Ru(0001), with a quarter layer of O in hcp hollows (2×2), etch step *Ru + *OH + HF(g) → *Ru-F + H2O(g) (HF turning OH into H2O; once the site has reacted with 1 HF), simulation cell with a 1.01 nm² cross-section parallel to the surface by r2SCAN+rVV10 => length of the new Ru-F bond in the product 1.93 Å
F-terminated amorphous Al2O3 (7.2 F nm⁻²), reaction Ru(tmm)(CO)3 → Ru(tmm)(CO)2* + CO (Ru(tmm)(CO)3 = tricarbonyl(trimethylenemethane)ruthenium), cell footprint 1.11 nm² by r2SCAN+rVV10 (remark: one patch of a glass that a learned potential made; the slab has a lower form) => length of the new Ru-F bond in the product 2.26 Å